Simulation summary

We ran PBEsol+D3(BJ) on Cd3SeTe2 (#156) (at 1.5 GPa) and found that its average volume per atom is 30 Å³/atom.
We ran PBE+U on Mg2FeZn2O5 (C2/m) and found that its average volume per atom is 10 Å³/atom.